First-principles data

| Crystal | Case | Theory | Remark | Zero-point energy correction to the reaction energy from the separated reactants to the product [eV] |
|---|---|---|---|---|
| H-covered Si(001)-(2×1) with rebonded SB step edges, apart from the reacting sites | reaction SiH2(g) → SiH2* (addition to dangling bonds; the Si atom bridges the two sites) at two neighbouring rebonded atoms at a step's foot (bare Si and bare Si), 4.73 nm² surface cell | r2SCAN+rVV10 | a structure isn't fully relaxed | 0.16 |